DFT results

Q: What does HSE06@PBE give for a 2D form of GaSe (uniaxially strained by +1.5% along a shortest lattice vector, transverse dimensions unchanged)?
A: The IP is 6.20 eV.

Task: estimate the SevenNet-0 (machine-learned potential) result for Fe₂CoPt₃Ni₂ [Cmmm].
Answer: lowest q = 0 optical phonon frequency ν_opt (minus sign if imaginary) 55.20 cm-1

Q: What does r²SCAN give for CaCN₂ [R3̄m] (-1% biaxial strain parallel to (0001))?
A: The calculated energy gap is 4.08 eV.

Q: What does PBEsol give for CsCl-type LiHg [Pm-3m]?
A: The density is 10.02 g/cc, the avg. NN distance rNN is 2.817 Å, the cell parameter a is 3.252 Å and the ⟨d⟩ from the Hg site to its 8 NNs is 2.817 Å.
In experiments on it, a = 3.29 Å (CsCl type, 298 K).

Q: What does LDA give for CoPtPdRu [Pmmm] (fixed CoPtPdNi cell)?
A: The calculated energy gap is 0.00 eV.

Task: estimate the PET-MAD-S 1.6+D3(BJ) (machine-learned potential) result for ordered W₀.₅Mo₀.₅S₁.₅Se₀.₅ [Cm].
Answer: V/N 18.5 Å3/atom

Task: estimate the HSE03 result for Ti₄Cr₃N₇ [C2/m].
Answer: net spin moment 0.45 μ_B/atom

Q: What does PBE+U give for La₄V₆O₁₉ [C2]?
A: The cell parameter a is 12.59 Å, the length of lattice vector b is 8.999 Å, the cell length c is 8.903 Å and the lattice angle β of the conventional cell is 134.8 degrees.